Q: What does r2SCAN give for Sr2Rh3PdGa4 [P-4m2]?
A: The electrons per atom (filled shells, Ga 4p) is 2.1 and the band centre from the Fermi level (filled shells, Ga 4p) is -2.90 eV.

Task: estimate the r2SCAN+rVV10 result for Ba6 N1 P2 [No. 14].
Answer: electrons per atom (filled shells, Ba 5p) 6.0, band centre from the valence band top (filled shells, Ba 5p) -14.15 eV, electrons per atom (filled shells, P 3p) 4.8, band centre from the valence band top (filled shells, P 3p) -2.08 eV, electrons per atom (filled shells, N 2p) 4.7 and band centre from the valence band top (filled shells, N 2p) -2.08 eV